Ba14Cu2In4N7 (P2/m) was studied in r2SCAN+rVV10, where its average partial charge on barium by Bader partitioning equals 1.11 e, its average partial charge on copper by Bader partitioning equals 0.12 e, its average partial charge on indium by Bader partitioning equals -0.95 e and its average partial charge on nitrogen by Bader partitioning equals -1.72 e.
VCrB3 (Cmcm) was studied in r2SCAN + spin-orbit coupling, where its magnetocrystalline anisotropy constant equals 0.027 MJ/m³ and its MAE equals 0.0068 meV per magnetic atom.
CaLa₂Ru (R3m, no. 160) was studied in DFT-r2SCAN, where its unscreened plasma frequency equals 2.21 eV, its root-mean-square Fermi velocity equals 3.39 ×10⁵ m/s, its figure of merit ρ_0λ equals 35.5 ×10⁻¹⁶ Ω m², its plasma frequency along the direction where it is lowest equals 2.16 eV, its largest principal plasma frequency equals 2.30 eV and its ρλ along the most favorable axis equals 33.0 ×10⁻¹⁶ Ω m².
Within DFT-r2SCAN, CaAl₂SiN₄ (Pmn2₁, no. 31) (remark: signs depend on the cell's orientation) is found to have an electro-optic coefficient r23 of 0.38 pm/V, an electro-optic coefficient r42 of 0.30 pm/V, an electro-optic coefficient r33 of -0.13 pm/V, an electro-optic coefficient r51 of -0.08 pm/V and an electro-optic coefficient r13 of -0.07 pm/V.
Within HSE06 + spin-orbit coupling, LaCuMgSe₃ (P2₁/m, no. 11) is found to have an intrinsic Seebeck coefficient along the direction of highest electrical conductivity at 900 K of 6 μV/K.
Within DFT-HSE06, the Hf_{Al}–Hf_{Al} center in rhombohedral perovskite lanthanum aluminium oxide (remark: the host may rearrange around Hf_Al–Hf_Al(-1); shallow levels aren't counted) is found to have a lowest stable charge state q_min of -1 e.
Rb₅OsO₆ (C2/m, no. 12) was studied in DFT-r2SCAN, where its electric field gradient (EFG) V_zz at osmium nuclei equals 19.8 ×10²¹ V/m², its Os quadrupolar asymmetry parameter η_Q equals 0.09, its abs(C_Q) for Os equals 411 MHz and its frequency of the uppermost Os NQR line equals 206 MHz.
C₁₄H₁₃N₃O₄S₂ (P-1, no. 2) was studied in r2SCAN+rVV10 shifted to the HSE06 gap, where its Abbe number equals 6.9.
Within DFT-r2SCAN, Al₁₇O₂₁N₃ (P1, no. 1) is found to have an area % of the strongest Raman peak of 7.
Within r2SCAN + spin-orbit coupling, Mg2Al2Te2Se3 (P-3m1) is found to have a carrier concentration n = p in the undoped material at 900 K of 2.9e+14 per cm³.
Within DFT-r2SCAN, CuAl2AsSe2 (I-4m2) is found to have a powder SHG coefficient of 1.90 pm/V, a d_max for E(2ω) ∥ E(ω) of 2.59 pm/V and a Miller δ of 0.007 pm/V.
Y2CoSi (Amm2) was studied in r2SCAN + spin-orbit coupling, where its magnetocrystalline anisotropy constant equals 0.29 MJ/m³ and its MAE equals 0.16 meV per magnetic atom.